Calculations on LiI (Fm-3m) (-0.75% biaxial strain in the (001) plane) with PBE yield a computed band-gap energy of 4.34 eV. As measured, unstrained LiI (Fm-3m) has a band gap of 6.0 eV.
With HSE06, we obtain for KH (Fm-3m) a computed band-gap energy of 4.56 eV.
Calculations on Si2N2O (disilicon dinitride oxide) (Cmc2_1, no. 36) (under an applied pressure of 3 GPa) with AM05 yield a computed band-gap energy of 5.52 eV.
Calculations on rock-salt calcium selenide with optB88-vdW yield a computed band-gap energy of 2.07 eV. When CaSe (Fm-3m) is measured, the band gap is 3.85 eV (NaCl structure, 2 K, indirect, X-Gamma).